Crystal  Space group  Case  Method  Remark  Result  experiment
chalcopyrite-type LiPN2  -  -  PBEsol  -  hole effective mass (harmonic mean over directions) 1.208 m0  -
nitratine (NaNO3)  R-3c  at 5 GPa  r2SCAN  doubtful  hole effective mass (harmonic mean over directions) 6.347 m0  -
ordered Sn0.25Si0.75O2  Immm  -  r2SCAN  -  hole effective mass (harmonic mean over directions) 1.341 m0  -
B1 calcium selenide  -  -  PBEsol+D3  -  hole effective mass (harmonic mean over directions) 0.366 m0  -
Li3Sb (lithium antimonide)  Fm-3m  +1.8% [001]/[110] shear strain  GLLB-SC  -  hole effective mass (harmonic mean over directions) 0.314 m0  -
tetragonal rutile stannic oxide  -  -  LDA  -  hole effective mass (harmonic mean over directions) 1.389 m0  -
ordered AlP0.5As0.5  P-4m2  (001) biaxial strain, ε = +2%  r2SCAN  -  hole effective mass (harmonic mean over directions) 0.304 m0; ΔE vs. the undeformed cell 6.691 meV/atom; avg. in-plane stress (+ = tension) 2.455 GPa  -
spinel magnesium gallate  -  -  PBEsol  doubtful  hole effective mass (harmonic mean over directions) 1.399 m0  -
AlIn2N3  I-4m2  -  PBE  -  hole effective mass (harmonic mean over directions) 0.169 m0  -
wurtzite boron phosphide  -  at 4 GPa  PBEsol  -  hole effective mass (harmonic mean over directions) 0.365 m0; G_VRH 168.5 GPa; Young's modulus (Voigt–Reuss–Hill average) 387.7 GPa; elastic stiffness coefficient c11 436.0 GPa; elastic stiffness coefficient c12 75.06 GPa  BP (F-43m) at ambient pressure: shear modulus 136 GPa, Young's modulus 324 GPa
ordered In0.5Al0.5P  P3m1  -  PBE  -  hole effective mass (harmonic mean over directions) 0.281 m0  -
ordered ZnS0.5Te0.5  P-4m2  (001) biaxial strain, ε = +3.6%  TASK  -  hole effective mass (harmonic mean over directions) 0.338 m0  -
AlGa2P3  P3m1  -  PBE  -  hole effective mass (harmonic mean over directions) 0.234 m0  -
α-Zr2N2S  -  -  LDA  -  hole effective mass (harmonic mean over directions) 0.410 m0  -
ZrSiC2  P3m1  -1.2% uniaxial strain along [11-20]  PBEsol  -  hole effective mass (harmonic mean over directions) 0.283 m0; G_VRH 49.88 GPa; Young's modulus (Voigt–Reuss–Hill average) 136.2 GPa; ΔE vs. the undeformed cell 1.190 meV/atom; uniaxial stress (tension positive) -2.373 GPa  -
Li2ZrN2 (lithium zirconium nitride)  P-3m1  (0001) biaxial strain, ε = -0.8%  PBEsol  -  hole effective mass (harmonic mean over directions) 0.501 m0; G_VRH 122.0 GPa; Young's modulus (Voigt–Reuss–Hill average) 285.8 GPa; elastic stiffness coefficient c11 382.1 GPa; elastic stiffness coefficient c12 76.58 GPa  -
zinc-blende gallium(III) phosphide  -  -  r2SCAN  -  hole effective mass (harmonic mean over directions) 0.226 m0  hole mass 0.62 m_e (zincblende)
Li8Se3O  Pm-3m  -  RPBE  doubtful  hole effective mass (harmonic mean over directions) 0.890 m0  -
β-cristobalite silicon dioxide  I-42d  at 2 GPa  LDA  -  hole effective mass (harmonic mean over directions) 7.161 m0  -
rock-salt barium telluride  Fm-3m  (001) biaxial strain, ε = +2%  PBEsol  -  hole effective mass (harmonic mean over directions) 0.364 m0; G_VRH 16.93 GPa; Young's modulus (Voigt–Reuss–Hill average) 42.11 GPa; ΔE vs. the undeformed cell 7.493 meV/atom; avg. in-plane stress (+ = tension) 1.496 GPa  -
ordered In0.5Al0.5N  R3m  in the unit cell of GaAlN2  r2SCAN+D4  -  hole effective mass (harmonic mean over directions) 0.556 m0  -
ordered Ga0.25Al0.75N  I-42m  (100) biaxial strain, ε = -4.5%  AM05  doubtful  hole effective mass (harmonic mean over directions) 0.916 m0  -
B2NP  I-42d  +0.5% biaxial strain in the (110) plane  vdW-DF-C09  -  hole effective mass (harmonic mean over directions) 0.719 m0  -
GaBAsSb  R3m  -  PBE  -  hole effective mass (harmonic mean over directions) 0.133 m0  -